Computed values

Sr8N4S (F-43m), (311) surface, ending in N (out of 3 N) over 2 Sr and, on the other side, ending in Sr over Sr, S, 2 N (out of 3 N) and Sr by r2SCAN+rVV10 → surface energy averaged over both terminations 0.65 J/m2, mean direction-averaged surface stress (tensile positive) 0.6 N/m
MnTaV2O8 (Cmmm), (110) surface, ending in 2 O over 2 V and, on the other side, ending in 2 O over MnTa by DFT (r2SCAN) → surface energy averaged over both terminations 1.07 J/m2, mean direction-averaged surface stress (tensile positive) 1.3 N/m